Computed values

r2SCAN predicts that PtCu3 (Pmm2) (-2% strain applied along the [010] axis) has a power reflection coefficient at 589 nm of 62.90 %, a n(589 nm) of 2.475, an optical extinction coefficient at a wavelength of 589 nm of 3.822, a n(193 nm) of 1.323 and an optical extinction coefficient at a wavelength of 193 nm of 1.685.
PBEsol predicts that Pt2Si3 (P63/mmc) (+0.5% strain applied along the [11-20] axis) has a power reflection coefficient at 589 nm of 48.54 %, a n(589 nm) of 2.978, an optical extinction coefficient at a wavelength of 589 nm of 2.706, a n(193 nm) of 2.110 and an optical extinction coefficient at a wavelength of 193 nm of 2.054.
OFR2 gives Y4LuP5 (I4/m) a power reflection coefficient at 589 nm of 36.92 %, a n(589 nm) of 3.224, an optical extinction coefficient at a wavelength of 589 nm of 1.613, a n(193 nm) of 1.937 and an optical extinction coefficient at a wavelength of 193 nm of 2.224.
SCAN predicts that TaP (I41md) (-1.5% equibiaxial strain in (100)) has a power reflection coefficient at 589 nm of 48.45 %, a n(589 nm) of 4.298, an optical extinction coefficient at a wavelength of 589 nm of 2.298, a n(193 nm) of 2.737 and an optical extinction coefficient at a wavelength of 193 nm of 2.543.
PBEsol gives PtCo3Al4 (P4/mmm) (+1.5% strain applied along the [110] axis) a power reflection coefficient at 589 nm of 47.49 %, a n(589 nm) of 2.606, an optical extinction coefficient at a wavelength of 589 nm of 2.617, a n(193 nm) of 2.148 and an optical extinction coefficient at a wavelength of 193 nm of 2.344.
r2SCAN gives Hf6CrSn2 (P-62m) (+2.4% equibiaxial strain in (10-10)) a power reflection coefficient at 589 nm of 48.68 %, a n(589 nm) of 3.337, an optical extinction coefficient at a wavelength of 589 nm of 2.684, a n(193 nm) of 1.699 and an optical extinction coefficient at a wavelength of 193 nm of 2.131.
PBEsol predicts that NiPt3Si8 (Pm-3m) (+1.2% biaxial strain in the (110) plane) has a power reflection coefficient at 589 nm of 43.96 % and an optical extinction coefficient at a wavelength of 193 nm of 2.270.
PBEsol gives RbCd4Bi3 (P4/mmm) a power reflection coefficient at 589 nm of 54.40 %, a n(589 nm) of 3.710, an optical extinction coefficient at a wavelength of 589 nm of 3.219, a n(193 nm) of 0.502 and an optical extinction coefficient at a wavelength of 193 nm of 1.663.
r2SCAN gives PdPt3Ga8 (Pm-3m) a power reflection coefficient at 589 nm of 73.17 %, an optical extinction coefficient at a wavelength of 589 nm of 2.970 and an optical extinction coefficient at a wavelength of 193 nm of 1.542.
LDA predicts that SrCoHgGa2 (P4/mmm) has a power reflection coefficient at 589 nm of 54.48 %, an optical extinction coefficient at a wavelength of 589 nm of 3.134, a n(193 nm) of 0.991 and an optical extinction coefficient at a wavelength of 193 nm of 1.871.
r²SCAN+rVV10 predicts that PbGe2Si5 (Pmm2) (2 GPa) has a power reflection coefficient at 589 nm of 42.95 %, a n(193 nm) of 0.928 and an optical extinction coefficient at a wavelength of 193 nm of 2.713.
PBEsol+D3(BJ) gives BeHg3SeTe3 (Amm2) (at 3 GPa) a power reflection coefficient at 589 nm of 38.46 %, a n(589 nm) of 3.611, an optical extinction coefficient at a wavelength of 589 nm of 1.487, a n(193 nm) of 1.506 and an optical extinction coefficient at a wavelength of 193 nm of 2.235.
PBEsol gives V4Fe5Ge (P4/mmm) (remark: doubtful) a power reflection coefficient at 589 nm of 62.51 %.
TM predicts that ZrSeTe (P63mc) has a power reflection coefficient at 589 nm of 32.17 %, a n(589 nm) of 2.123, an optical extinction coefficient at a wavelength of 589 nm of 1.663, a n(193 nm) of 1.758 and an optical extinction coefficient at a wavelength of 193 nm of 1.410.
r2SCAN gives Ni2AuSn (Amm2) a power reflection coefficient at 589 nm of 50.12 %, a n(589 nm) of 2.430, an optical extinction coefficient at a wavelength of 589 nm of 2.779, a n(193 nm) of 1.557 and an optical extinction coefficient at a wavelength of 193 nm of 2.077.
PBEsol gives Sn3Pb5O8 (I4mm) a power reflection coefficient at 589 nm of 28.15 %, a n(589 nm) of 3.248, an optical extinction coefficient at a wavelength of 589 nm of 0.188, a n(193 nm) of 1.751 and an optical extinction coefficient at a wavelength of 193 nm of 1.474.